Computed values

According to r2SCAN, ScMg3Pd2 in Pmc2_1 has an imaginary dielectric function ε_2 (interband only) at 0.5 eV of 97, an imaginary dielectric function ε_2 (interband only) at 0.75 eV of 60, an imaginary dielectric function ε_2 (interband only) at 1 eV of 40, an imaginary dielectric function ε_2 (interband only) at 1.25 eV of 29, an imaginary dielectric function ε_2 (interband only) at 1.5 eV of 22 and an imaginary dielectric function ε_2 (interband only) at 2 eV of 14. At the r2SCAN level, CaMg4Zn2 in R-3m shows an imaginary dielectric function ε_2 (interband only) at 3 eV of 8.0 and an imaginary dielectric function ε_2 (interband only) at 5 eV of 2.2. At the r2SCAN level, Y2Ni4Ge3P in P4mm shows an imaginary dielectric function ε_2 (interband only) at 0.5 eV of 46, an imaginary dielectric function ε_2 (interband only) at 0.75 eV of 31, an imaginary dielectric function ε_2 (interband only) at 1 eV of 22, an imaginary dielectric function ε_2 (interband only) at 1.25 eV of 13, an imaginary dielectric function ε_2 (interband only) at 1.5 eV of 10 and an imaginary dielectric function ε_2 (interband only) at 2 eV of 12. At the r2SCAN level, RuRh5Pd2 in I4/mmm shows an imaginary dielectric function ε_2 (interband only) at 3 eV of 16 and an imaginary dielectric function ε_2 (interband only) at 5 eV of 3.9. At the r²SCAN+rVV10 level, Ba2CaPd3Bi4 in P-4m2 shows an imaginary dielectric function ε_2 (interband only) at 3 eV of 12 and an imaginary dielectric function ε_2 (interband only) at 5 eV of 6.9. At the r2SCAN level, AuTi5N4 in R-3m shows an imaginary dielectric function ε_2 (interband only) at 0.5 eV of 108, an imaginary dielectric function ε_2 (interband only) at 0.75 eV of 75, an imaginary dielectric function ε_2 (interband only) at 1 eV of 42, an imaginary dielectric function ε_2 (interband only) at 1.25 eV of 36, an imaginary dielectric function ε_2 (interband only) at 1.5 eV of 27 and an imaginary dielectric function ε_2 (interband only) at 2 eV of 10. According to r2SCAN, Ti6GeSb2 in P-62m has an imaginary dielectric function ε_2 (interband only) at 3 eV of 14 and an imaginary dielectric function ε_2 (interband only) at 5 eV of 11. According to r2SCAN, Hf6N in P-31c has an imaginary dielectric function ε_2 (interband only) at 0.5 eV of 40, an imaginary dielectric function ε_2 (interband only) at 0.75 eV of 42, an imaginary dielectric function ε_2 (interband only) at 1 eV of 36, an imaginary dielectric function ε_2 (interband only) at 1.25 eV of 28, an imaginary dielectric function ε_2 (interband only) at 1.5 eV of 27 and an imaginary dielectric function ε_2 (interband only) at 2 eV of 19. At the r2SCAN level, Ni6Sb2P in P-62m shows an imaginary dielectric function ε_2 (interband only) at 3 eV of 8.8 and an imaginary dielectric function ε_2 (interband only) at 5 eV of 8.9. At the r2SCAN level, Nb5W4 in I4/mmm shows an imaginary dielectric function ε_2 (interband only) at 3 eV of 21 and an imaginary dielectric function ε_2 (interband only) at 5 eV of 25. According to r2SCAN, ZrNiPd2 in P4/mmm has an imaginary dielectric function ε_2 (interband only) at 0.5 eV of 5.2, an imaginary dielectric function ε_2 (interband only) at 0.75 eV of 10, an imaginary dielectric function ε_2 (interband only) at 1 eV of 15, an imaginary dielectric function ε_2 (interband only) at 1.25 eV of 17, an imaginary dielectric function ε_2 (interband only) at 1.5 eV of 24 and an imaginary dielectric function ε_2 (interband only) at 2 eV of 54. According to r2SCAN, Ni2GeP in Pnma has an imaginary dielectric function ε_2 (interband only) at 0.5 eV of 70, an imaginary dielectric function ε_2 (interband only) at 0.75 eV of 38, an imaginary dielectric function ε_2 (interband only) at 1 eV of 28, an imaginary dielectric function ε_2 (interband only) at 1.25 eV of 31, an imaginary dielectric function ε_2 (interband only) at 1.5 eV of 34 and an imaginary dielectric function ε_2 (interband only) at 2 eV of 18. According to r2SCAN, Ba3Ag in Immm has an imaginary dielectric function ε_2 (interband only) at 0.5 eV of 37, an imaginary dielectric function ε_2 (interband only) at 0.75 eV of 30, an imaginary dielectric function ε_2 (interband only) at 1 eV of 25, an imaginary dielectric function ε_2 (interband only) at 1.25 eV of 16, an imaginary dielectric function ε_2 (interband only) at 1.5 eV of 12 and an imaginary dielectric function ε_2 (interband only) at 2 eV of 8.5. At the r2SCAN level, Ba3AlSn2O9 in P-3m1 shows an imaginary dielectric function ε_2 (interband only) at 3 eV of 0.13 and an imaginary dielectric function ε_2 (interband only) at 5 eV of 0.69. At the r2SCAN level, LaYGe3 in Cmcm shows an imaginary dielectric function ε_2 (interband only) at 3 eV of 15 and an imaginary dielectric function ε_2 (interband only) at 5 eV of 8.5. According to r2SCAN, La3Pd2Au in R-3c has an imaginary dielectric function ε_2 (interband only) at 3 eV of 7.1 and an imaginary dielectric function ε_2 (interband only) at 5 eV of 5.7. At the r2SCAN level, Hf2TaZn in P4/mmm shows an imaginary dielectric function ε_2 (interband only) at 0.5 eV of 48, an imaginary dielectric function ε_2 (interband only) at 0.75 eV of 33, an imaginary dielectric function ε_2 (interband only) at 1 eV of 17, an imaginary dielectric function ε_2 (interband only) at 1.25 eV of 15, an imaginary dielectric function ε_2 (interband only) at 1.5 eV of 20 and an imaginary dielectric function ε_2 (interband only) at 2 eV of 19. At the r2SCAN level, ScZrGa3 in Cmcm shows an imaginary dielectric function ε_2 (interband only) at 3 eV of 16 and an imaginary dielectric function ε_2 (interband only) at 5 eV of 13. According to r2SCAN, Sc6Au5Zn in Cmmm has an imaginary dielectric function ε_2 (interband only) at 3 eV of 8.6 and an imaginary dielectric function ε_2 (interband only) at 5 eV of 7.7. At the r2SCAN level, PrPdZn in P-62m shows an imaginary dielectric function ε_2 (interband only) at 0.5 eV of 98, an imaginary dielectric function ε_2 (interband only) at 0.75 eV of 57, an imaginary dielectric function ε_2 (interband only) at 1 eV of 39, an imaginary dielectric function ε_2 (interband only) at 1.25 eV of 22, an imaginary dielectric function ε_2 (interband only) at 1.5 eV of 18 and an imaginary dielectric function ε_2 (interband only) at 2 eV of 16. At the r2SCAN level, Ca5Al2 in Ibam shows an imaginary dielectric function ε_2 (interband only) at 0.5 eV of 39, an imaginary dielectric function ε_2 (interband only) at 0.75 eV of 38, an imaginary dielectric function ε_2 (interband only) at 1 eV of 34, an imaginary dielectric function ε_2 (interband only) at 1.25 eV of 32, an imaginary dielectric function ε_2 (interband only) at 1.5 eV of 28 and an imaginary dielectric function ε_2 (interband only) at 2 eV of 14. At the r2SCAN level, LaYAgAu in F-43m shows an imaginary dielectric function ε_2 (interband only) at 0.5 eV of 51, an imaginary dielectric function ε_2 (interband only) at 0.75 eV of 43, an imaginary dielectric function ε_2 (interband only) at 1 eV of 31, an imaginary dielectric function ε_2 (interband only) at 1.25 eV of 16, an imaginary dielectric function ε_2 (interband only) at 1.5 eV of 11 and an imaginary dielectric function ε_2 (interband only) at 2 eV of 7.8. According to r2SCAN, CrCo2Os in Cmcm has an imaginary dielectric function ε_2 (interband only) at 0.5 eV of 78, an imaginary dielectric function ε_2 (interband only) at 0.75 eV of 56, an imaginary dielectric function ε_2 (interband only) at 1 eV of 54, an imaginary dielectric function ε_2 (interband only) at 1.25 eV of 42, an imaginary dielectric function ε_2 (interband only) at 1.5 eV of 46 and an imaginary dielectric function ε_2 (interband only) at 2 eV of 54. According to r2SCAN, Li2AgPb in F-43m has an imaginary dielectric function ε_2 (interband only) at 0.5 eV of 17, an imaginary dielectric function ε_2 (interband only) at 0.75 eV of 11, an imaginary dielectric function ε_2 (interband only) at 1 eV of 18, an imaginary dielectric function ε_2 (interband only) at 1.25 eV of 7.3, an imaginary dielectric function ε_2 (interband only) at 1.5 eV of 3.7 and an imaginary dielectric function ε_2 (interband only) at 2 eV of 1.5. According to r2SCAN, TiNbMoAl in P4mm has an imaginary dielectric function ε_2 (interband only) at 0.5 eV of 46, an imaginary dielectric function ε_2 (interband only) at 0.75 eV of 46, an imaginary dielectric function ε_2 (interband only) at 1 eV of 50, an imaginary dielectric function ε_2 (interband only) at 1.25 eV of 43, an imaginary dielectric function ε_2 (interband only) at 1.5 eV of 36 and an imaginary dielectric function ε_2 (interband only) at 2 eV of 34. At the r2SCAN level, HfCo4Au in F-43m shows an imaginary dielectric function ε_2 (interband only) at 0.5 eV of 84, an imaginary dielectric function ε_2 (interband only) at 0.75 eV of 72, an imaginary dielectric function ε_2 (interband only) at 1 eV of 56, an imaginary dielectric function ε_2 (interband only) at 1.25 eV of 32, an imaginary dielectric function ε_2 (interband only) at 1.5 eV of 31 and an imaginary dielectric function ε_2 (interband only) at 2 eV of 18. At the r²SCAN+rVV10 level, AgSn2Bi in R-3m shows an imaginary dielectric function ε_2 (interband only) at 3 eV of 7.4 and an imaginary dielectric function ε_2 (interband only) at 5 eV of 3.1. According to r2SCAN, CaLaCu2 in P2_1/m has an imaginary dielectric function ε_2 (interband only) at 0.5 eV of 75, an imaginary dielectric function ε_2 (interband only) at 0.75 eV of 47, an imaginary dielectric function ε_2 (interband only) at 1 eV of 32, an imaginary dielectric function ε_2 (interband only) at 1.25 eV of 29, an imaginary dielectric function ε_2 (interband only) at 1.5 eV of 23 and an imaginary dielectric function ε_2 (interband only) at 2 eV of 12. At the r2SCAN level, Ag3Zn3Al in P6_3/m shows an imaginary dielectric function ε_2 (interband only) at 3 eV of 16 and an imaginary dielectric function ε_2 (interband only) at 5 eV of 3.0. At the r2SCAN level, Ba2LaCu6 in P6/mmm shows an imaginary dielectric function ε_2 (interband only) at 3 eV of 8.9 and an imaginary dielectric function ε_2 (interband only) at 5 eV of 3.6. According to r2SCAN, PdPtCuZn in F-43m has an imaginary dielectric function ε_2 (interband only) at 3 eV of 11 and an imaginary dielectric function ε_2 (interband only) at 5 eV of 6.0. According to r2SCAN, Sc3Pd5In in P63/mcm has an imaginary dielectric function ε_2 (interband only) at 0.5 eV of 136, an imaginary dielectric function ε_2 (interband only) at 0.75 eV of 53, an imaginary dielectric function ε_2 (interband only) at 1 eV of 33, an imaginary dielectric function ε_2 (interband only) at 1.25 eV of 20, an imaginary dielectric function ε_2 (interband only) at 1.5 eV of 15 and an imaginary dielectric function ε_2 (interband only) at 2 eV of 13.